DFT results

At the GGA-PBE level, In6PAs4Sb in P3m1 (+1.2% uniaxial strain along [0001]) shows an energy difference ΔE with respect to the unstrained lattice of 1.003 meV/atom and a uniaxial stress σ (positive in tension) of 0.973 GPa. According to PET-MAD-S 1.6 (machine-learned potential), ordered Hf0.2Zr0.8N in R-3m, #166 (-1.5% [0001] uniaxial strain) has an energy difference ΔE with respect to the unstrained lattice of 2.209 meV/atom and a uniaxial stress σ (positive in tension) of -3.850 GPa. According to PET-MAD-S 1.6 (machine-learned potential), ordered Sn0.5Si2.5Ge2C in Cm, #8 (+2.4% [100] uniaxial strain, lateral dimensions fixed) has an energy difference ΔE with respect to the unstrained lattice of 5.335 meV/atom and a uniaxial stress σ (positive in tension) of 3.895 GPa. According to GFN1-xTB (tight binding), ordered Ga0.5Al0.5P in P-4m2, #115 (under biaxial strain of -2.4% in the (100) plane, other dimensions fixed) has an energy difference ΔE with respect to the unstrained lattice of 13.41 meV/atom and an avg. in-plane stress (+ = tension) of -4.383 GPa. According to SevenNet-l3i5 (machine-learned potential), ordered InGa0.5Al0.5O3 in R3, #146 (+2% [0001] uniaxial strain) has an energy difference ΔE with respect to the unstrained lattice of 2.679 meV/atom and a uniaxial stress σ (positive in tension) of 3.901 GPa. At the optB88-vdW level, CaHfTa2O8 in P2, #3 (-0.8% [001] uniaxial strain) shows an energy difference ΔE with respect to the unstrained lattice of 0.475 meV/atom and a uniaxial stress σ (positive in tension) of -1.528 GPa. According to SevenNet-l3i5 (machine-learned potential), ordered Zr0.75Hf0.25O2 in Pmm2, #25 (-1.5% [100] uniaxial strain) has an energy difference ΔE with respect to the unstrained lattice of 1.563 meV/atom and a uniaxial stress σ (positive in tension) of -2.897 GPa. At the GGA-PBE level, CuZn2ScSe4 in I-42m, #121 (-2% (001) biaxial strain) shows an energy difference ΔE with respect to the unstrained lattice of 3.806 meV/atom. At the PET-OMat-S (machine-learned potential) level, a 2D sheet of NbSnS4 (-0.75% in-plane uniaxial strain perpendicular to the shortest lattice vector) shows an energy difference ΔE with respect to the unstrained lattice of 0.462 meV/atom and a uniaxial membrane stress (negative in compression) of -0.508 N/m. According to r²SCAN+rVV10, Ca2SrP2O8 in R-3m (+1.2% uniaxial strain along [0001]) has an energy difference ΔE with respect to the unstrained lattice of 1.026 meV/atom and a uniaxial stress σ (positive in tension) of 2.429 GPa. At the GGA-PBEsol level, potassium antimonide (K3Sb) in P63/mmc, #194 (+1% (0001) biaxial strain) shows an energy difference ΔE with respect to the unstrained lattice of 0.842 meV/atom and an avg. in-plane stress (+ = tension) of 0.334 GPa. According to PET-OMAD-S (machine-learned potential), Ti4Nb3Al9 in P4/mmm (-3% biaxial strain in the (001) plane) has an energy difference ΔE with respect to the unstrained lattice of 16.09 meV/atom and an avg. in-plane stress (+ = tension) of -5.582 GPa. According to PET-OMAD-S (machine-learned potential), InGaNSb in Pmc21, #26 (+1% [001] uniaxial strain) has an energy difference ΔE with respect to the unstrained lattice of 0.747 meV/atom and a uniaxial stress σ (positive in tension) of 1.154 GPa. According to MACE-MPA-0 (machine-learned potential), MgSnCSe in R3m, #160 (-2.4% [11-20] uniaxial strain) has an energy difference ΔE with respect to the unstrained lattice of 3.611 meV/atom and a uniaxial stress σ (positive in tension) of -2.296 GPa. According to SevenNet-0 (machine-learned potential), MgAl in P2/m, #10 (+1% [001] uniaxial strain) has an energy difference ΔE with respect to the unstrained lattice of 0.133 meV/atom and a uniaxial stress σ (positive in tension) of 0.214 GPa. At the GFN1-xTB (tight binding) level, rock-salt VC in Fm-3m (-1% biaxial strain in the (001) plane) shows an energy difference ΔE with respect to the unstrained lattice of 1.803 meV/atom and an avg. in-plane stress (+ = tension) of -4.667 GPa. According to PET-MAD-S 1.6 (machine-learned potential), L10 CuNi (+1% [100] uniaxial strain) has an energy difference ΔE with respect to the unstrained lattice of 0.628 meV/atom and a uniaxial stress σ (positive in tension) of 1.840 GPa. At the PBE+D3(BJ) level, ZrPtS2Se2 in C2/m, #12 (-0.5% (100) biaxial strain) shows an energy difference ΔE with respect to the unstrained lattice of 0.467 meV/atom and an avg. in-plane stress (+ = tension) of -0.604 GPa. At the PET-MAD-S 1.6 (machine-learned potential) level, ordered Sn0.5Ge0.5 in R3m, #160 (under biaxial strain of +1.5% in the (0001) plane, other dimensions fixed) shows an energy difference ΔE with respect to the unstrained lattice of 4.558 meV/atom and an avg. in-plane stress (+ = tension) of 1.616 GPa. According to MEAM (force field), Fe3Co2Ni7 in P-4m2, #115 (+2.4% (001) biaxial strain) has an energy difference ΔE with respect to the unstrained lattice of 10.12 meV/atom and an avg. in-plane stress (+ = tension) of 5.706 GPa. According to MACE-MPA-0 (machine-learned potential), PbRuO4 in P-421m, #113 (-3% (100) biaxial strain) has an energy difference ΔE with respect to the unstrained lattice of 12.29 meV/atom and an avg. in-plane stress (+ = tension) of -5.109 GPa. At the PET-MAD-S 1.6 (machine-learned potential) level, Ti8C5 in R-3m (+3% biaxial strain in the (0001) plane, other dimensions held) shows an energy difference ΔE with respect to the unstrained lattice of 28.31 meV/atom and an avg. in-plane stress (+ = tension) of 11.89 GPa. At the PET-OMat-S (machine-learned potential) level, CuSnZn2O4 in C2/m (+0.75% biaxial strain in the (001) plane) shows an energy difference ΔE with respect to the unstrained lattice of 0.625 meV/atom and an avg. in-plane stress (+ = tension) of 0.981 GPa. At the MACE-MPA-0 (machine-learned potential) level, ZnAl2P2I2 in C2, #5 (under biaxial strain of +2% in the (001) plane, other dimensions fixed) shows an energy difference ΔE with respect to the unstrained lattice of 4.716 meV/atom and an avg. in-plane stress (+ = tension) of 1.223 GPa.